Crystal	Symmetry	Case	Theory	Remark	Total magnetic moment difference (cell with one vacancy minus perfect cell) [μ_B]
Zn6Ba3Si4TeO20	C2/m	V_Zn^{0}	r²SCAN	unsure	0.00
InSmBa2Se5	Cmc21	V_Se^{0}	r2SCAN+rVV10	4f moments left out	0.00
Ag3RbTe2	C2/m	V_Te^{0}	r2SCAN+rVV10	-	0.00
IrHf6N4	Cmcm	V_N^{0}	r²SCAN	-	0.00
Al4Ag4La3	Immm	V_La^{0}	r²SCAN	-	0.00
In7Pt2Zr	I4/mmm	V_In^{0}	r²SCAN	-	0.00
AlHg2CuTe4	Pmn21	V_Cu^{0}	r2SCAN+rVV10	-	0.00
Nb2Ta3Ge4	P21/c	V_Ta^{0}	r²SCAN	-	0.00
Ga3AgAs2Te2	P-4m2	V_Ga^{0}	r2SCAN+rVV10	-	0.00
Ni5La9O19	Fmm2	V_O^{0}	r²SCAN	-	0.00
WNiSrBaO6	F-43m	V_O^{0}	r2SCAN+U	-	2
AlZn2AgTe4	I-42m	V_Ag^{0}	r²SCAN	-	0.00
Nb7BaO9	P4/mmm	V_O^{0}	r²SCAN	-	0.00
Ti6O7	C2/m	V_O^{0}	r²SCAN	-	0.00
HgAgS	C2/m	V_Ag^{0}	r²SCAN	-	0.00
Al9Co3Nd2	Cmcm	V_Co^{0}	r²SCAN	4f moments left out	0.00
Zr3ScN4	Cmmm	V_N^{0}	r²SCAN	-	0.00
MoSnO4	Cmmm	V_O^{0}	r²SCAN	-	0.00
Bi2W3O16Te2	C2/c	V_Te^{0}	r2SCAN+rVV10	-	2
Bi5Ru2O12	C2/m	neutral O vacancy	r²SCAN	-	0.01
6H-Ir2Ba3LiO9	-	V_O^{0}	PBEsol	-	1.12
La5N4	Immm	neutral N vacancy	r²SCAN	-	0.00
zinc-blende ZnSe	F-43m	neutral Se vacancy	HSE06	-	0.00
YSb3Te6	P21/m	V_Sb^{0}	r2SCAN+rVV10	-	0.00